DFT results

ωB97M-V/C-PCM//B3LYP-D4 predicts that the Si–N bond-breaking step in wet etching of silicon nitride by aqueous OH⁻ (SiH-NH at one corner of a Si$_4$(NH)$_6$ cage cluster, H at the others) (plus 3 explicit H2O, etchant conc. 1 M, proceeding associatively) (remark: this method missed its lab check; the change with temperature is unreliable; ωB97M-V's Si-N barriers are far below those from measured etch rates) has a log10 of the per-bond transition state theory rate in s⁻¹ at 80 °C in 1 M etchant of 4.5. ωB97M-V//r2SCAN+rVV10 gives the reaction O-H* + Hf(OiPr)4 → O-Hf(OiPr)3* + iPrOH (Hf(OiPr)4 = tetraisopropoxohafnium) on β-Si3N4(0001) with 6.0 OH and 6.0 NH per nm² (1.50 nm² cell) (remark: r2SCAN+rVV10 missed its lab check on barriers; the slab has a lower form) an E$_a$ from the adsorbed state of 0.45 eV and a saddle-point energy relative to the isolated reactants of -1.36 eV. HSE06 hybrid DFT predicts that the V$_{O}$-V$_{Zn}$ complex in B4 ZnO (charge +2, spin 1, about Cs symmetry, nucleus: Zn with 4 O at 1.93 to 2.00 Å, 2.0 Å from the atom with the most spin, mean of 2 alike) (remark: the isotropic part lacks core polarization) has an isotropic hyperfine coupling constant of ⁶⁷Zn of -9.79 MHz and a ⁶⁷Zn anisotropic hyperfine constant b (A∥ = a + 2b) of -0.94 MHz. r2SCAN molecular dynamics gives the recoil ejection of SiCl from the surface of Si(100)-(2×1), with one H on each dimer atom, then modified (H replaced by Cl: 0.8 per nm²) (kick along the outward normal to the group SiCl as a whole, which has 3 Si-Si bonds to the surface and whose Si lies 1.94 Å below the highest atom, 1.18 nm² cell at 0 K, one trajectory after a recoil of 9.692 eV) a maximum pull-back force F$_{max}$(SiCl) of 4.61 eV/Å, a vertical displacement of SiCl at maximum force of 1.17 Å, a polar ejection angle θ of SiCl at the moment of escape of 42 °, a translational kinetic energy of SiCl parallel to the surface at the moment of escape of 0.43 eV, a rovibrational kinetic energy of SiCl as it clears the surface of 0.65 eV and a kinetic energy of the substrate when the SiCl group clears the surface of 0.95 eV.